First-principles data

formula & symmetry & case & functional & remark & result \\
\hline
free-standing 2H-MoTe2 monolayer containing C_Te next to V_Te in the opposite Te sublayer & - & - & hybrid DFT (HSE06) & not checked against measurements & complex binding energy (isolated defects minus complex) for neutral defects 1.48 eV \\
MoSi2 & I4/mmm, No. 139 & complex of one Si atom on an Mo site and one Mo vacancy & DFT (r2SCAN) & not checked against measurements; may not be converged with the cell's size & complex binding energy (isolated defects minus complex) for Mo vacancy and Si on Mo's site 0.41 eV \\
substitutional Y on the Mo site with an adjacent H adatom in freestanding single-layer 2H-MoS2 & - & - & r2SCAN+rVV10 & the same atoms are lower as another defect; not checked against measurements & complex binding energy (isolated defects minus complex) for neutral defects 1.50 eV \\
rhodium substituted on the Pt sublattice and paired with a neighbouring Se vacancy in free-standing 1T-PtSe2 monolayer & - & - & hybrid DFT (HSE06) & depends on the cell's size; not checked against measurements & complex binding energy (isolated defects minus complex) for neutral defects 0.73 eV \\